DFT results

HfS2, atomically thin sheet by LDA → electron affinity 5.40 eV
MnBiTe3 (C2/m) by HSE06 → magnetic moment 0.00 μB per atom
Ca2ZrSnO6 (P4/mmm), on the lattice of Sr2ZrSnO6 by PBEsol (remark: doubtful) → hole mass (harmonic mean over directions) 1.417 m_e
BiAlPAs (Pmm2), at 2 GPa by PBEsol → mean Fermi velocity 5.633 10⁵ m/s
MgCaCl4 (C2/m), uniaxial [010] strain of -1% by PBE+D3(BJ) → energy relative to the unstrained cell 0.387 meV/atom, uniaxial stress, positive in tension -0.502 GPa
Al4In2PAs5 (Cm) by MACE-MPA-0 (machine-learned potential) (remark: without LO-TO splitting) → highest zone-center phonon 398 cm⁻¹
GaInSSe (R3m), -1.6% (0001) biaxial strain by PBE+D3(BJ) → lowest optical phonon at the zone centre (negative if imaginary) 47.52 cm⁻¹
WMoS2Se2 (P-6m2), -0.75% (0001) biaxial strain by PBE+D3(BJ) → strain normal to the (0001) plane 0.274 %
InAgAu3 (P3m1) by PBE+D3 → density of states within about 0.2 eV of the Fermi level 0.329 states/eV per atom
AgNi (R-3m), +1% (11-20) biaxial strain by SevenNet-l3i5 (machine-learned potential) → energy relative to the unstrained cell 1.829 meV/atom, mean in-plane stress, positive in tension 1.979 GPa
Cu6Zn (R-3m), -1.5% biaxial strain in the (0001) plane by PBEsol → strain normal to the (0001) plane 1.132 %
GaSbSe3, atomically thin sheet by PBE → mean distance to the nearest neighbour 2.701 Å, height between the outermost atoms 6.467 Å, lattice constant a 3.912 Å, mean distance from the Ga site to its 6 nearest neighbours 2.699 Å
MoReO6 (P4mm) by WC → formation energy -1.90 eV per atom
InS, atomically thin sheet by r2SCAN → ionization energy 6.61 eV
Pb2MgS2Se (Imm2), -3% (001) biaxial strain by PBEsol → longest distance from Mg to its first shell of neighbours 2.851 Å, strain normal to the (001) plane 2.273 %
Sn3S2Se (I4/mmm) by TPSS → volume 25.5 Å³ per atom